| Formula | Symmetry | Case | Theory | Calculated band gap [eV] |
|---|---|---|---|---|
| trigonal CsNaSeF6 | P312 | biaxially strained by -1% in the (0001) plane | HSE06 | 5.83 |
| CdIn2Se2Te2 | C2 | - | optB88-vdW | 0.57 |